Crystal; Case; Method; Remark; Result
CO adsorbed on Ru(101̄1); surface cell area 0.93 nm²; rev-vdW-DF2; -; "mean adsorption energy per adsorbate at 1.1 per nm² (negative values mean binding) -2.19 eV; mean adsorption energy per adsorbate at 4.3 per nm² (negative values mean binding) -2.05 eV; mean adsorption energy per adsorbate at 7.6 per nm² (negative values mean binding) -2.05 eV; mean adsorption energy per adsorbate at 9.7 per nm² (negative values mean binding) -2.03 eV; mean adsorption energy per adsorbate at 11.9 per nm² (negative values mean binding) -1.88 eV; mean adsorption energy per adsorbate at 15.1 per nm² (negative values mean binding) -1.62 eV"
AlF adsorbed on Rh(211); surface cell area 1.07 nm²; r2SCAN+rVV10//rev-vdW-DF2; "not checked against measurements; lies above a mixture of thinner and denser layers in rev-vdW-DF2; the slab's lower magnetic state isn't used"; "mean adsorption energy per adsorbate at 3.7 per nm² (negative values mean binding) -4.53 eV; mean adsorption energy per adsorbate at 6.6 per nm² (negative values mean binding) -4.60 eV; mean adsorption energy per adsorbate at 7.5 per nm² (negative values mean binding) -4.51 eV; mean adsorption energy per adsorbate at 9.4 per nm² (negative values mean binding) -4.46 eV; mean adsorption energy per adsorbate at 12.2 per nm² (negative values mean binding) -4.33 eV; mean adsorption energy per adsorbate at 13.1 per nm² (negative values mean binding) -4.24 eV"
CH₃ adsorbed on Mo(110); surface cell area 1.12 nm²; r2SCAN+rVV10//rev-vdW-DF2; -; "mean adsorption energy per adsorbate at 0.9 per nm² (negative values mean binding) -2.65 eV; mean adsorption energy per adsorbate at 3.6 per nm² (negative values mean binding) -2.65 eV; mean adsorption energy per adsorbate at 5.3 per nm² (negative values mean binding) -2.57 eV; mean adsorption energy per adsorbate at 7.1 per nm² (negative values mean binding) -2.37 eV; mean adsorption energy per adsorbate at 8.9 per nm² (negative values mean binding) -2.19 eV; mean adsorption energy per adsorbate at 9.8 per nm² (negative values mean binding) -2.06 eV"
adsorbed layer of CO on Si-terminated CoSi₂(111); surface cell area 1.12 nm²; rev-vdW-DF2; "not checked against measurements; at best metastable in rev-vdW-DF2; a forced packing, past saturation"; mean adsorption energy per adsorbate at 13.5 per nm² (negative values mean binding) -0.57 eV